First-principles data

triclinic Zn$_{16}$AuSi$_{15}$O$_{48}$ (P1, No. 1) by r²SCAN (remark: the magnetic order is undecided) -> magnetic moment 0.01 μB/atom
monoclinic Zn$_2$Al$_2$S$_5$ (P2$_1$, No. 4) by HSE -> magnetic moment 0.00 μB/atom
monoclinic TlAlSiO$_4$ (P2$_1$/c, No. 14) by r²SCAN -> magnetic moment 0.00 μB/atom
Mg2VO4 (I41/amd) by r²SCAN (remark: the magnetic order is undecided) -> magnetic moment 0.14 μB/atom
orthorhombic WFeP (Pnma, No. 62) by GGA-PBEsol -> magnetic moment 0.00 μB/atom
argyrodite-type Cu$_7$PS$_6$ (P2$_1$3, No. 198) by r²SCAN -> magnetic moment 0.00 μB/atom
Ti2Ni-type Hf$_2$Rh by r2SCAN+rVV10 -> magnetic moment 0.00 μB/atom
monoclinic PrY$_{11}$In$_{12}$S$_{36}$ (Pm, No. 6) by HSE06+D3 (remark: 4f moments left out) -> magnetic moment 0.00 μB/atom